Simulation summary

| Formula | Space group | Theory | Cell volume per atom [Å3/atom] |
|---|---|---|---|
| tetragonal Ca₂LaInTe₄ | #139 | DFT-r2SCAN | 34 |
| orthorhombic B₄AsP₃ | #31 | DFT-HSE06 | 12 |
| tetragonal ordered MgSe₀.₅S₀.₅ | #122 | DFT-r2SCAN | 24 |
| tetragonal Y₂BiThO₄ | #123 | DFT-r2SCAN | 18 |
| orthorhombic CsCr₃S₃ | #69 | DFT-r2SCAN | 24 |
| cubic ZrRh₂Cd | #225 | DFT-HSE06 | 17 |
| monoclinic Ba₉Mn₇O₂₀ | #15 | DFT-r2SCAN | 15 |
| orthorhombic Sb₂SiO₅ | #36 | r2SCANh | 14 |